At the RPBE at r²SCAN's lattice level, S on O's site next to interstitial H in wurtzite ZnO (P63mc) (charge +1, Cs symmetry) (remark: further local modes may be missing) shows a H–O bond length at the defect of 0.985 angstrom. According to r²SCAN+rVV10, tetrakis(dimethylamido)hafnium adsorbed on a full inhibitor layer of butanal (bound by butanal → C4H8O*; 0.9 per nm²) on amorphous Si3N4 with 4.3 NH2 and 4.3 NH per nm² (1.16 nm² cell) (remark: not checked against measurements; one patch of a glass that a learned potential made; the slab has a lower form) has an E_ads of the molecule (negative = bound) of -1.19 eV. At the B2GP-PLYP-D3(BJ)//ωB97X-D3(BJ) level, the gas-phase dissociative electron attachment e⁻ + MoF2(OH) → MoF2⁻ + OH (remark: not checked against measurements; a ground state's spin is unsure) shows a thermochemical threshold at 0 K of 3.09 eV. At the DFT (r2SCAN) level, a Zn atom (bonded to 5 O; 2.73 Å from the defect) at an O vacancy holding one H (charge -1; as H on metal; the missing O was bonded to 1 In and 3 Ga; nearest metals Ga at 1.8 Å, Ga at 2.2 Å, In at 2.2 Å, Ga at 2.4 Å and Ga at 3.0 Å) in amorphous In-Ga-Zn-O (In:Ga:Zn = 1:3:2) (remark: not checked against measurements; a learned potential made the glass; metals trap two of the electrons, and in HSE06 such forms are almost never as stable as charge +1; includes a lasting rearrangement of the glass; without the cell's charged background, about 0.2 eV higher per unit of positive charge; with the core hole its sign may differ) shows a Zn 1s binding energy shift in the initial-state approximation, relative to the Zn mean in the pristine film of 0.08 eV and a defect-induced initial-state shift in the Zn 1s binding energy of the same atom of -0.07 eV. According to rev-vdW-DF2 on r²SCAN+rVV10 geometries, one Cu adatom on free-standing graphene with a V2(H)4 divacancy, i.e. one H bonded to each of the 4 rim atoms (remark: not checked against measurements) has a through-plane migration barrier across the sheet from the landing site of 0.96 eV. According to DFT (r2SCAN), Ge on P's site in zinc-blende AlP (F-43m) (remark: this charge state isn't settled) has a Bader charge of the Ge atom in charge state +1 of -1.58 e. At the hybrid DFT (HSE06) level, a substitutional Co impurity at the Ge site in tetragonal GeSi3 (#115) (an ordered alloy) shows a nearest-neighbour distance d_NN of Co (neighbour: Si), charge 0 of 2.31 angstrom, an off-center displacement of Co (charge state 0) of 0.04 angstrom, a nearest-neighbour distance d_NN of Co (neighbour: Si), charge -1 of 2.31 angstrom and an off-center displacement of Co (charge state -1) of 0.02 angstrom. At the RPBE//r²SCAN+rVV10 level, the removal of one surface atom as H2O(g) on hydroxyl-covered (111) facet of bixbyite-structured Y2O3 carrying 3.1 bridged OH groups per square nanometer, after taking up 4.1 HF per square nanometer (1.94 nm² cell) (remark: not checked against measurements; an upper bound) shows a ΔE_removal at the most favorable site found, with any ligands drawn from the surface of 0.74 eV. At the LC-ωPBE-D3(BJ)/SMD//B3LYP-D4 level, cleavage of the Si–O bond in Si(CH3)3-OSiH3, a molecular model of low-k organosilicate glass, by the H2F3⁻ ion in water (3 further explicit waters, etchant at 1 mol/L, an alternative to the lowest path found, associative path) (remark: this method missed its lab check) shows a maximum Gibbs energy rise from the reactants or any minimum to a later transition state at 25 °C of 87.5 kJ mol⁻¹. At the rev-vdW-DF2 level, the reaction Al(EtCp)* → Al* + (EtCp)* on Al/Ir-terminated IrAl(110) (remark: this method puts whole depositions too far uphill) shows a reaction energy for separately adsorbed reactants and products of 0.46 eV. At the hybrid DFT (HSE06) level, wurtzite AlN with Mg on 2.08% of the cation sites and O on 2.08% of the anion sites (stress-free, one quasi-random Al47MgN47O cell) (remark: the same calculation in r2SCAN+rVV10 missed its lab check) shows an ε∞ (E ⊥ c) of 4.10 and an out-of-plane optical dielectric constant (parallel to c) of 4.28. According to RPBE, GaN (P63mc) (wurtzite structure, under a constant hydrostatic pressure of 8 GPa, in tension along [2-1-10], other stresses relaxed, stress and strain counted from the hydrostatic state) has a σ_true at 15% tensile strain of 29.8 GPa, a σ_true at 17.5% tensile strain of 32.2 GPa, a σ_true at 20% tensile strain of 33.9 GPa, a σ_true at 22.5% tensile strain of 34.6 GPa and a σ_true at 25% tensile strain of 34.4 GPa. At the r²SCAN+rVV10 level, the etch step (*Si)(*SiF)SiF2 + HF(g) → (*Si)SiF3 + *SiHF (HF breaking the Si-Si chain bond; once the site has reacted with 1 F2) on Si(110), with one F on each top Si atom (1.25 nm² cell) shows a Si-F distance at the transition state (a bond that the reaction forms) of 1.84 Å, a Si-H distance at the transition state (a bond that the reaction forms) of 1.84 Å, a fluorine–hydrogen separation in the transition state for the bond that breaks of 1.16 angstrom, a TS bond distance of the Si–Si bond cleaved in the reaction of 2.65 angstrom and a lower bound on the magnitude of the TS imaginary frequency of 986 cm^-1. According to optB88-vdW//rev-vdW-DF2, the reaction CH3C(CH)CH3* → CH3C(C)CH3* + H* on W(110) (remark: not checked against measurements) has a reaction energy for separately adsorbed reactants and products of -0.52 eV. At the ωB97M-V//ωB97X-D3(BJ) level, the Ag⁻ + O dissociation channel of gas-phase AgO⁻ (remark: not checked against measurements; unsure, as CCSD(T) disagrees; may be wrong, to judge by measurements) shows a ΔE of dissociation at 0 K of 2.18 eV. At the transition-state theory on optB88-vdW//r²SCAN+rVV10 (no better than guessing on published processes) level, the initial uptake of tetrakis(ethylmethylamido)hafnium after the inhibitor aniline (100 Pa; a full layer wherever it stays) on pristine W(110) compared with an amorphous Si3N4 surface carrying 4.3 NH2 and 4.3 NH groups per nm² (precursor at 10 Pa) (remark: r2SCAN+rVV10 missed its lab check on sticking probabilities; first steps on ideal surfaces, not a film's selectivity; one patch of a glass that a learned potential made; the slab has a lower form; this approach missed its lab check on selectivity; uptake on W(110) is rough) shows a log10(R_W(110)/R_Si3N4) for uptake at 150 °C of -1.4, a log10(R_W(110)/R_Si3N4) for uptake at 250 °C of -3.0 and a log10(R_W(110)/R_Si3N4) for uptake at 350 °C of -3.1.